Computed values

According to DFT-PBEsol, ordered In0.5Al0.5P0.5Sb0.5 [Pmm2, orthorhombic] (pressurized to 2 GPa) has a volume of 21.0 Å³/atom. According to Stillinger-Weber (force field), HgCd4Te5 [I-4] has a volume of 33.9 Å³/atom. At the DFT (r2SCAN) level, Al2Cu3Co3 [R-3m, rhombohedral] (remark: doubtful) shows a volume of 11.8 Å³/atom. At the MACE-MPA-0 (machine-learned potential) level, CoRh2O4 [Fd-3m] (-1% biaxial strain in the (001) plane) shows a volume of 11.3 Å³/atom.